Simulation summary

| crystal | system | method | remark | result |
|---|---|---|---|---|
| silanol-terminated SiO2 (α-cristobalite, (101) face) with 4.9 single ≡Si–OH sites per nm² | Hf atom (bonded to 4 F, and to 2 O of the surface) of intact adsorbed HfF4, coverage 0.61 per nm² | r2SCAN ΔSCF on r2SCAN+rVV10 geometries | not checked against measurements; less sure for a transition metal in a compound | core-level Hf 4f7/2 binding-energy shift (relative to Hf bonded to 4 F in gaseous HfF4) -1.57 eV; initial-state part of the Hf 4f7/2 shift (relative to Hf bonded to 4 F in gaseous HfF4) -0.51 eV; final-state (screening) part of the Hf 4f7/2 shift (relative to Hf bonded to 4 F in gaseous HfF4) -1.06 eV |
| fluorinated (-111) facet of m-HfO2 (θ_F = 18.3 nm⁻²) | surface Hf atom (bonded to 3 O and 4 F, and to O of the adsorbate; 2.1 Å below the adsorbate-free surface's top heavy atom) beside intact adsorbed EtOH, coverage 0.76 per nm² | HSE06 ΔSCF on r2SCAN+rVV10 geometries | its lab check passed, but had no case like this; the surface is metastable, as it has a lower form; a bond of the surface opens; less sure for a transition metal in a compound | core-level Hf 4f7/2 binding-energy shift (relative to the substrate's own line) 1.04 eV |
| bare wurtzite ZnO(10-10) | Hf atom (in C6H18HfN3; bonded to 3 N, and to 2 O of the surface) of the adsorbed product of the step Hf(NMe2)4 → Hf(NMe2)3* + NMe2*, coverage 0.75 per nm² | r2SCAN ΔSCF on r2SCAN+rVV10 geometries | not checked against measurements; the product may have lower forms; less sure for a transition metal in a compound | core-level Hf 4f7/2 binding-energy shift (relative to Hf bonded to 4 N in gaseous Hf(NMe2)4) 1.02 eV; initial-state part of the Hf 4f7/2 shift (relative to Hf bonded to 4 N in gaseous Hf(NMe2)4) 2.07 eV; final-state (screening) part of the Hf 4f7/2 shift (relative to Hf bonded to 4 N in gaseous Hf(NMe2)4) -1.05 eV |
| β-Si3N4 (0001) with surface densities of 6.0 nm⁻² for NH2 and 6.0 nm⁻² for NH | Hf atom (in C12H27HfO3; bonded to 3 O, and to 2 N of the surface) of the adsorbed product of the step N-H* + Hf(OtBu)4 → N-Hf(OtBu)3* + tBuOH, coverage 0.67 per nm² | r2SCAN ΔSCF on r2SCAN+rVV10 geometries | not checked against measurements; the product may have lower forms; less sure for a transition metal in a compound | core-level Hf 4f7/2 binding-energy shift (relative to Hf bonded to 4 O in gaseous Hf(OtBu)4) -1.06 eV; initial-state part of the Hf 4f7/2 shift (relative to Hf bonded to 4 O in gaseous Hf(OtBu)4) -0.10 eV; final-state (screening) part of the Hf 4f7/2 shift (relative to Hf bonded to 4 O in gaseous Hf(OtBu)4) -0.96 eV |
| uncovered (0001) face of ruthenium | Hf atom (bonded to 10 C and 2 Cl, and to Ru of the surface) of intact adsorbed HfCp2Cl2, coverage 0.99 per nm² | RPBE ΔSCF on r2SCAN+rVV10 geometries | not checked against measurements; at best metastable, as a reacted form is lower; less sure for a transition metal in a compound | core-level Hf 4f7/2 binding-energy shift (relative to Hf bonded to 2 Cl and 10 C in gaseous HfCp2Cl2, after adding the adsorbate-free surface's work function) -0.99 eV |
| hydroxylated α-Al2O3(0001), with 15.3 bridging OH per nm² | Hf atom (in C3H8HfN; bonded to N, and to 3 O of the surface) of the adsorbed product of the step O-H* + (O)2Hf(NEtMe)2* → (O)3Hf(NEtMe)* + HNEtMe (earlier: Hf(NEtMe)4 binds at O-H and loses NEtMe as HNEtMe, then the grafted group loses NEtMe as HNEtMe to another O-H), coverage 0.73 per nm² | HSE06 ΔSCF on r2SCAN+rVV10 geometries | not checked against measurements; the product may have lower forms; less sure for a transition metal in a compound | core-level Hf 4f7/2 binding-energy shift (relative to Hf bonded to 4 N in gaseous Hf(NEtMe)4) -0.54 eV |